DFT results

[HSE06 hybrid DFT] magnesium tin nitride in No. 115: formation energy = -0.33 eV per atom
[rev-vdW-DF2] H3 Na1 Se2 in No. 4: formation energy = -0.23 eV per atom
[r²SCAN+rVV10] Al1 Li2 S4 Tl1 in No. 31: formation energy = -1.11 eV per atom
[r2SCAN meta-GGA] Co1 Rh2 Zn1 in No. 119: formation energy = -0.09 eV per atom
[r²SCAN+rVV10] Ba1 Ge2 I4 in No. 164: formation energy = -0.86 eV per atom
[r2SCAN meta-GGA] Cs5 F11 Pb3 in No. 46: formation energy = -2.74 eV per atom
[r2SCAN meta-GGA] In3 Li2 in No. 12: formation energy = -0.27 eV per atom
[r²SCAN+rVV10] ordered Sn0.5Ge0.5Te in No. 160: formation energy = -0.15 eV per atom
[r2SCAN meta-GGA] B1 Na1 O7 P2 in No. 54: formation energy = -2.41 eV per atom
[r2SCAN meta-GGA] RePdAl2 in Fm-3m: formation energy = -0.47 eV per atom
[DFT (PBEsol)] KSrCu in P-3m1: formation energy = -0.03 eV per atom
[r²SCAN+rVV10] Cl5 Cs1 Hg2 in No. 157: formation energy = -1.19 eV per atom
[r2SCAN meta-GGA] B2 Ba1 Ge1 O6 in No. 148: formation energy = -2.57 eV per atom
[r²SCAN+D4] Br3 Cl4 Ga1 Te1 in No. 8: formation energy = -0.88 eV per atom
[r2SCAN meta-GGA] TbRhSi3 in I4mm: formation energy = -0.81 eV per atom
[DFT (PBEsol)] NaSrAu4 in Imm2: formation energy = -0.42 eV per atom
[r²SCAN+U] Bi2 Ni1 O6 Ti1 in No. 14: formation energy = -1.91 eV per atom
[r2SCAN meta-GGA] Al1 Be1 Ga1 Se4 in No. 82: formation energy = -0.89 eV per atom
[r²SCAN+rVV10] Sb3 Si1 Th5 in No. 8: formation energy = -0.71 eV per atom
[r²SCAN+rVV10] Br2 Cl2 Zr1 in No. 65: formation energy = -1.81 eV per atom
[rev-vdW-DF2] Bi1 Br1 Sb2 Te1 in No. 160: formation energy = -0.25 eV per atom
[r2SCAN meta-GGA] RuPd6Pt9P2 in C2/m: formation energy = -0.20 eV per atom
[r2SCAN meta-GGA] Al3 Ga2 Pt3 Si1 in No. 156: formation energy = -0.80 eV per atom
[r2SCAN meta-GGA] NaNbO2 in P-6m2: formation energy = -2.45 eV per atom
[r²SCAN+rVV10] Ba3Cd2Sb4 in C2/m: formation energy = -0.96 eV per atom
[r2SCAN meta-GGA] B1 H4 K3 Rb1 in No. 115: formation energy = -0.28 eV per atom
[r²SCAN+rVV10] germanium tetrahydride in No. 217: formation energy = 0.11 eV per atom
[r2SCAN meta-GGA] CsGaO2 in Cmc21: formation energy = -1.98 eV per atom
[r2SCAN meta-GGA] Na2SnI4 in Fmmm: formation energy = -1.07 eV per atom
[r2SCAN meta-GGA] ScGaC in Cmcm: formation energy = -0.52 eV per atom
[r2SCAN meta-GGA] tantala in No. 139: formation energy = -3.05 eV per atom [observed: Ta2O5 (β): formation enthalpy -489 kcal/mol (powder, 298.15 K, combustion bomb calorimetry)]
[r2SCAN meta-GGA] hexagonal Na3P in P63/mmc: formation energy = -0.47 eV per atom [observed: formation enthalpy -32 kcal/mol (Na3As type)]